DFT results

Q: What does r2SCAN give for Ca3N2 in P-3m1?
A: The net spin moment is 0.00 Bohr magnetons per atom.

Q: What does r2SCAN give for trigonal Ti5Mn7 in P-3m1?
A: The net spin moment is 0.63 Bohr magnetons per atom.

Q: What does LDA give for hexagonal Ti3RhC2 in P63/mmc?
A: The net spin moment is 0.00 Bohr magnetons per atom.

Task: estimate the r2SCAN+rVV10 result for rhombohedral Na2ZrBr6 in R-3.
Answer: net spin moment 0.00 Bohr magnetons per atom

Task: estimate the HSE06 result for rutile-type cobalt fluoride.
Answer: net spin moment 0.00 Bohr magnetons per atom

Task: estimate the r2SCAN result for hexagonal W2Fe3Si in P63/mmc.
Answer: net spin moment 1.22 Bohr magnetons per atom

Task: estimate the r2SCAN+rVV10 result for monoclinic BaAs2 in Pc.
Answer: net spin moment 0.00 Bohr magnetons per atom

Q: What does revTPSS give for rock salt titanium carbide in Fm-3m?
A: The net spin moment is 0.00 Bohr magnetons per atom.

Q: What does r2SCAN give for monoclinic MnRuAs4 in P2/m?
A: The net spin moment is 0.00 Bohr magnetons per atom.

Q: What does r2SCAN+rVV10 give for ScAsTe in P4/nmm?
A: The net spin moment is 0.00 Bohr magnetons per atom.

Task: estimate the r2SCAN result for cubic Ru2CrGe in Fm-3m.
Answer: net spin moment 0.00 Bohr magnetons per atom

Q: What does r2SCAN give for ScNi5 in F-43m?
A: The net spin moment is 0.38 Bohr magnetons per atom.

Task: estimate the r2SCAN+rVV10 result for orthorhombic YAlTe3 in Ama2.
Answer: net spin moment 0.00 Bohr magnetons per atom

Task: estimate the r2SCAN result for monoclinic Mo2AsS2 in P21/m.
Answer: net spin moment 0.00 Bohr magnetons per atom

Q: What does r2SCAN+rVV10 give for cubic Sc4C3 in I-43d?
A: The net spin moment is 0.00 Bohr magnetons per atom.

Q: What does r2SCAN give for tetragonal RaFeO3 in P4/mbm?
A: The net spin moment is 0.00 Bohr magnetons per atom.

Q: What does r2SCAN give for cubic Ag3(SeO4)F in P-43m?
A: The net spin moment is 0.00 Bohr magnetons per atom.

Task: estimate the r2SCAN result for orthorhombic LiSi2N3 in Cmc21.
Answer: net spin moment 0.00 Bohr magnetons per atom

Task: estimate the HSE06 result for monoclinic Sb2(SeO3)2(SeO4) in C2/c.
Answer: net spin moment 0.00 Bohr magnetons per atom

Q: What does PBEsol give for hexagonal Co2Al5 in P63/mmc?
A: The net spin moment is 0.00 Bohr magnetons per atom.

Q: What does r2SCAN+rVV10 give for MgCr2Se4 in Fd-3m?
A: The net spin moment is 0.86 Bohr magnetons per atom.

Q: What does r2SCAN+rVV10 give for orthorhombic TiAsTe in Immm?
A: The net spin moment is 0.00 Bohr magnetons per atom.

Q: What does r2SCAN give for tetragonal ordered GaSb0.5P0.5 in I-42d?
A: The net spin moment is 0.00 Bohr magnetons per atom.

Q: What does HSE06 give for Ga4VO8 in C2/m (remark: the magnetic order is undecided)?
A: The net spin moment is 0.08 Bohr magnetons per atom.

Task: estimate the r2SCAN result for monoclinic Gd3As2Te in C2/m (remark: the magnetic order is undecided).
Answer: net spin moment 0.00 Bohr magnetons per atom

Task: estimate the r2SCAN result for tetragonal Ti4AlBi2 in I4/mcm.
Answer: net spin moment 0.55 Bohr magnetons per atom

Q: What does r2SCAN+rVV10 give for zinc blende cadmium sulphide in F-43m?
A: The net spin moment is 0.00 Bohr magnetons per atom.

Q: What does r2SCAN give for orthorhombic Pd3Se in Cmcm?
A: The net spin moment is 0.00 Bohr magnetons per atom.

Task: estimate the r2SCAN+D4 result for trigonal CS2O3F2 in P3121.
Answer: net spin moment 0.00 Bohr magnetons per atom

Task: estimate the r2SCAN result for monoclinic Zr2Cu7 in C2/m.
Answer: net spin moment 0.00 Bohr magnetons per atom

Task: estimate the r2SCAN result for rhombohedral ordered Zr0.5Ti1.5C in R-3m.
Answer: net spin moment 0.00 Bohr magnetons per atom

Task: estimate the r2SCAN result for CaFe4Al8 in I4/mmm.
Answer: net spin moment 0.61 Bohr magnetons per atom